Calculated properties

compound	symmetry	system	method	remark	result
halite-structure MgO with 2 Ga plus 2 Li on the Mg sublattice, 16 formula units per cell	-	most stable configuration found, fully relaxed, P4/mmm symmetry, pseudocubic a ≤ b ≤ c	PBEsol	the same calculation in r2SCAN+rVV10 missed its lab check	a-axis soft-mode frequency 168 cm^-1; soft-mode frequency along the b axis 268 cm^-1; frequency of the soft mode polarized along c 268 cm^-1; a-axis soft-mode contribution normalized to the a-axis ionic dielectric constant 0.27; soft-mode fraction of the ionic dielectric tensor component ε$_{ion}$,bb 0.12; proportion of the ionic dielectric response along c arising from the soft phonon 0.12
the gas-phase dissociation TiCl3(dmae) → TiCl2(dmae) + Cl	-	dmae: 2-dimethylaminoethoxo	r²SCAN-D4//ωB97X-D3(BJ)	not checked against measurements	bond cleavage energy at 0 K 3.91 eV
alpha-GaN	-	platinum-for-gallium substitution, charge +2, spin 1/2, about Cs symmetry, nucleus: Ga with 4 N at 1.92 to 2.01 Å, 3.21 Å from the atom with the most spin, mean of 4 alike	r²SCAN on HSE06 geometries	-	C$_{Q}$(⁶⁹Ga) 24.9 MHz; ∫(ρ↑ − ρ↓) dV over the atom's Voronoi cell -0.001 electrons
[Ge(C$_{2}$H$_{4}$NO$_{2}$)$_{2}$(OH)$_{4}$]²⁻ dissolved in water	-	octahedral, singlet, ligand bound by 2 amine N; ligand, in any protonation state: glycinate	B3LYP-D4/C-PCM with 12 explicit outer waters	-	average Ge–N(amine) bond length 2.104 angstrom; ⟨r(Ge–O$_{OH}$)⟩ 1.885 angstrom; number of H-bonds donated to outer-shell waters 2; number of hydrogen bonds donated to the solute by outer-shell water molecules 10
an O vacancy near the interface of amorphous La2O3 on amorphous SiO2	-	0.3 Å into the amorphous SiO2 from interface 1, at a site bonded to 2 La + 1 Si	HSE06	one site in one model; a metastable level; this method missed its lab check	defect level (+1/0) above E$_{V}$ of a-La$_{2}$O$_{3}$ 2.17 eV; conduction band minimum of amorphous La$_{2}$O$_{3}$ minus the (+1/0) charge transition level 2.55 eV; defect level (+1/0) above E$_{V}$ of a-SiO$_{2}$ 4.22 eV; conduction band minimum of amorphous SiO$_{2}$ minus the (+1/0) charge transition level 3.25 eV
rutile GeO$_{2}$	-	defect pair of an interstitial hydrogen atom and an arsenic-for-germanium substitution, charge state +1, total spin 1/2, approximate point group C1	r²SCAN on HSE06 geometries	this charge is never the stable one	total arsenic spin population 0.31 electrons; total germanium spin population 0.07 electrons; total hydrogen spin population 0.00 electrons; total oxygen spin population 0.63 electrons
a free-standing (001) film of 6 cation layers cut from monoclinic (P21/c) HfO2	-	2×1 cell, bare, doped with 1 Y for Hf and 1 interstitial H per 53 Å² cell, dopants in the second cation layer	LDA on r²SCAN+rVV10 geometries	the same calculation in r2SCAN+rVV10 missed its lab check; includes a move of the H to the surface	segregation energy relative to the middle of the film (negative = favorable) -0.958 eV per Y
SiH4 adsorbed on Si-terminated Mo3Si(110) precovered with 8.9 Cl per nm²	-	1.35 nm² cell	r²SCAN+rVV10//rev-vdW-DF2	the same calculation in rev-vdW-DF2 missed its lab check on clean surfaces; it binds differently on the clean surface	adsorption energy difference from the bare surface (positive if weaker) 1.27 eV
diffusion of the interstitial F along the coincidence interface of C54 TiSi2(001) with Si-terminated 3C-SiC(111)	-	3 surface cells matched to 7, twisted by 10.7°, SiC under 1.6% and 1% strain, shortest axis taken as a and longest as c	PBEsol	the same calculation in r2SCAN missed its lab check; an idealized interface; some host atoms leave their sites in the lowest form	ΔE$_{m}$ ([110]) 1.24 eV; E$_{m}$ (in-plane, ⊥ [110]) 1.24 eV; minimum migration barrier over directions, relative to the bulk value 0.95 eV; migration barrier in the easiest direction minus the bulk's, plus the segregation energy -0.87 eV
amorphous indium gallium zinc oxide with an atomic ratio of In:Ga:Zn = 10:1:1	-	O atom (bonded to 4 In; 3.34 Å from the defect) at an O vacancy (charge 0; the missing O was bonded to 2 In and 1 Ga; nearest metals Ga at 1.5 Å, In at 1.6 Å, In at 2.3 Å, In at 3.2 Å and In at 3.5 Å)	HSE06 on r²SCAN geometries	such values missed their lab check; a learned potential made the glass	nuclear quadrupole coupling constant C_Q of ¹⁷O 0.76 MHz
borosilicate glass (Si$_{30}$B$_{8}$O$_{72}$ model, Si:B = 15:4)	-	reaction Si-O + H2 → Si-H + H-O of one molecule with one Si-O bond, lowest identified by screening such bonds	rev-vdW-DF2 on r²SCAN+rVV10 geometries	barely checked against measurements; the glass is a bond-switching model; probably about 0.2 eV too low, to judge by coupled cluster on molecules	TS energy (relative to the isolated molecule and bare glass) 2.10 eV
gas-phase oxidative addition Rh(hfac)(CO) + HCl -> RhH(hfac)Cl(CO) (hfac = hexafluoroacetylacetonate)	-	hfac: hexafluoroacetylacetonate	PW6B95-D3(BJ)//ωB97X-D3(BJ)	the same calculation in ωB97M-V missed its lab check on transition metals' reaction enthalpies	enthalpy change of the reaction at 298 K -102.1 kJ/mol
ruthenium silicide (RuSi)	Pm$\bar{3}$m	diffusion of interstitial titanium	PBEsol on r²SCAN geometries	not checked against measurements	E$_{m}$ (3D) 2.13 eV; solution energy at the highest saddle point, relative to bulk Ti 7.80 eV; energy cost of the true interstitial over the most stable form, where it replaces a host atom on its site 1.66 eV; direct interstitial hopping barrier (no intermediate substitutional configuration) 0.59 eV
conversion of Ir(acac)* and O* into Ir(CH$_{3}$C(O)CHC(CH$_{2}$)O)* and OH* on an Ir(100) slab	-	acac: acetylacetonate	rev-vdW-DF2	this method puts whole depositions too far uphill	energy change of the surface reaction, each species adsorbed on its own -0.52 eV
monoclinic HfO$_{2}$	-	defect pair of a missing oxygen atom and a nitrogen-for-oxygen substitution, on O bonded to 4 Hf at 2.20 Å on average and O bonded to 3 Hf at 2.08 Å on average, magnetization 0 μB per cell at charge +1 and 1 μB per cell at charge 0	DD-r²SCAN	such values missed their lab check	emission bandwidth at 0 K for electron capture by a center of charge +1 0.50 eV
amorphous-phase Ga$_{2}$O$_{3}$	-	O atom (bonded to 3 Ga; 2.31 Å from the defect) at an O vacancy holding one H (charge +1; as H on metal; the missing O was bonded to 3 Ga; nearest metals Ga at 1.9 Å, Ga at 2.2 Å, Ga at 2.6 Å, Ga at 2.7 Å and Ga at 2.9 Å)	LAK on r²SCAN geometries	such values missed their lab check; a learned potential made the glass	nuclear quadrupole coupling constant C_Q of ¹⁷O 4.81 MHz